Simulation summary

DFT (PBEsol) run on Ni4Sn3Si [Pm], +1.5% biaxial strain in the (010) plane finished: density of states within about 0.2 eV of the Fermi energy = 0.292 states/eV per atom, E(ε) − E(0) = 2.066 meV/atom, mean in-plane stress σ_∥ (positive = tensile) = 1.023 GPa
PBEsol+D3 run on alpha-cristobalite SiO2 [P41212] (remark: doubtful: it includes the strain energy of another functional's geometry) finished: energy per atom referenced to the C2/c structure = -4.00 meV/atom
PET-MAD-S 1.6 (machine-learned potential) run on In5Sb4As [R3m] finished: Voigt–Reuss–Hill shear modulus = 21.70 GPa, Hill-averaged Young's modulus = 56.21 GPa, c11 = 79.07 GPa, c12 = 30.51 GPa, c13 = 26.70 GPa, c33 = 85.87 GPa
DFT (PBE) run on InAl3 [P6_3/mmc] (remark: doubtful) finished: density of states within about 0.2 eV of the Fermi energy = 0.383 states/eV per atom
DFT-LDA run on CuAu-I AlGaAs2 finished: calculated E_gap = 1.02 eV
DFT (PBE) run on zinc-blende gallium nitride, +2.4% uniaxial strain along [001] finished: D_calc = 5.860 g/cc, mean nearest-neighbour distance = 1.976 angstrom, minimum first-shell distance around Ga = 1.976 angstrom, maximum first-shell bond length around gallium = 1.976 angstrom, average lateral strain = -0.784 % [lab value: unstrained GaN (zincblende, F-43m): density = 6.095 g/cm³]
rev-vdW-DF2 run on TiPtSe4 [P-3m1] finished: density of states within about 0.2 eV of the Fermi energy = 0.296 states/eV per atom
SCAN run on FeB-type TiSi [Pnma] finished: density of states within about 0.4 eV of the Fermi energy = 0.358 states/eV per atom
DFT (PBE) run on Heusler MnNi2Ge, +3% uniaxial strain along [001] finished: density of states within about 0.2 eV of the Fermi energy = 0.671 states/eV per atom, ⟨v_F⟩ = 3.935 10⁵ m/s, spin polarisation of the electronic states near the Fermi level = -25.74 %, maximum atom-resolved spin moment = 3.260 μ_B
DFT (PBEsol) run on WRuP2 [Pmn21], +4.5% shear strain between [100] and [001] finished: mean nearest-neighbour distance = 2.430 angstrom, minimum first-shell distance around W = 2.438 angstrom, maximum first-shell bond length around tungsten = 2.489 angstrom
DFT (PBE) run on TeMoO6 [Cmcm] finished: volume = 13.9 A^3/atom
MACE-MPA-0+D3(BJ) (machine-learned potential) run on Mo2SSe2Te [P3m1], +6.75% shear strain between [11-20] and [0001] finished: lowest optical-branch frequency at the BZ center (negative for an imaginary mode) = 10.19 cm-1